Q: What does LDA give for MgCd2AsClI2 (space group Pm, No. 6)?
A: The calculated smallest direct gap is 0.823 eV.